{"compound": "conversion of [MoF₃(OH)(H₂O)₂] to [MoF₄(H₂O)₂] in water with uptake of HF and release of H₂O", "method": "ωB97M-V/SMD//B3LYP-D4 with 12 explicit outer waters", "remark": "not checked against measurements, and ωB97M-V/SMD's mean absolute error on binding constants is 1.8 log units", "log_10 K (25 °C)": 3.6, "standard reaction free energy ΔG° at 25 °C [kJ mol⁻¹]": -20.8}